We ran RPBE//rev-vdW-DF2 on the reaction Ir(cyclo[CH2CHCHCHCHCH])(EtCp)* → Ir(EtCp)* + cyclo[CH2CHCHCHCHCH]* on Ir(111) (remark: this method puts whole depositions too far uphill) and found that its reaction energy with each species adsorbed separately is -1.20 eV.

We ran r²SCAN+rVV10//rev-vdW-DF2 on Al–Br bond scission on Al-terminated Al3Ta(110) (*Al(CH3CH(CH2)CH3)Br2 → *Al(CH3CH(CH2)CH3)Br + *Br) (remark: this method puts whole depositions too far uphill) and found that its reaction energy with each species adsorbed separately is 0.41 eV.

When the etch step (*O)3SiF + HF(g) → (*O)2SiF2 + *OH (HF breaking the Si-O back bond) on amorphous SiO2 surface with 1.4 free OH/nm² (at the Si that starts bonded to F at 1.58, O at 1.63, O at 1.63 and O at 1.65 Å, whose 1.65 Å bond breaks, 1.45 nm² cell) is calculated with HSE06-D3(BJ)//r²SCAN+rVV10 (remark: not checked against measurements; one patch of a glass that a learned potential made; one site of one small amorphous model; other bonds change too; the surface is metastable, as it has a lower form), the energy of the product state with respect to the non-interacting reactants is -2.04 eV.

We ran optB88-vdW//rev-vdW-DF2 on the decomposition Ir(CH2CHCH2)2* → Ir(CH2CHCH2)(CH2CCH2)* + H* over Si-terminated IrSi(011), indexed with b < a < c (remark: this method puts whole depositions too far uphill) and found that its reaction energy with each species adsorbed separately is -0.14 eV.

We ran optB88-vdW//r²SCAN+rVV10 on the reaction [C4H7O]* + Hf(NMe2)4 → NMe2* + [C4H7O]Hf(NMe2)3* (Hf(NMe2)4 = tetrakis(dimethylamido)hafnium) at a full inhibitor layer of butanal (bound by butanal → C4H7O* + ½ H2; 3.8 per nm²), less one molecule per cell, on pristine Ru(0001) (1.57 nm² cell) (remark: not checked against measurements) and found that its reaction energy to the adsorbed products, relative to the separated reactants is -1.70 eV.

When scission of surface-bound CH2C into surface-bound CH2 and a carbon adatom on the Al/Co termination of CoAl(110) is calculated with optB88-vdW//rev-vdW-DF2 (remark: not checked against measurements), the reaction energy with each species adsorbed separately is 0.81 eV.

When the reaction MoCl4* + SiCl3* → MoCl3* + SiCl4* on the Si-terminated tetragonal MoSi2(112) surface is calculated with optB88-vdW//rev-vdW-DF2 (remark: this method puts whole depositions too far uphill), the reaction energy with each species adsorbed separately is -0.53 eV.

We ran RPBE//r²SCAN+rVV10 on the reaction CH3* + H* → CH4(g) (recombinative desorption) at two neighbouring top atoms (Si-CH3 and Si-H) on otherwise H-covered 4H-SiC(0001) (0.98 nm² cell) (remark: not checked against measurements) and found that its E(separated products) − E(initial state) is 2.34 eV and its reaction energy (to the adsorbed products, before desorption) is 2.92 eV.

When SiH3Cl(a) → SiH3(a) + Cl(a) on the Si-terminated (110) face of Mo5Si3 is calculated with rev-vdW-DF2 (remark: not checked against measurements), the reaction energy with each species adsorbed separately is -0.87 eV.

We ran rev-vdW-DF2//r²SCAN+rVV10 on the reaction Cl* + H* → HCl(g) (recombinative desorption) at neighbouring atoms of two dimers in one row (Si-Cl and Si-H) on 2×1 (001) face of Si with hydrogen on the spectator sites and one dimer made up of the first atom and one Sn atom (2.36 nm² cell) (remark: not checked against measurements) and found that its net reaction energy to the desorbed, separated products is 3.08 eV.

When the surface reaction cyclo[C(CHCH2)CHCHCHCH](ads) → cyclo[C(CHCH)CHCHCHCH](ads) + H(ads) on Mo(110) is calculated with RPBE//rev-vdW-DF2 (remark: not checked against measurements), the reaction energy with each species adsorbed separately is -0.32 eV.

When the reaction H* + H* → H2(g) (recombinative desorption) at the two atoms of one dimer (Ge-H and Ge-H) on strained Si0.5Ge0.5(001)-(2×1):H, lattice-matched in plane to Si (strain −2.0%) (2.36 nm² cell) is calculated with r²SCAN+rVV10 (remark: not checked against measurements; one random arrangement of the alloy; other bonds change too; the surface rearranged as it relaxed), the net reaction energy to the desorbed, separated products is 1.42 eV, the pre-desorption reaction energy (to adsorbed products) is 1.38 eV and the desorption energy of the gaseous product is 0.04 eV.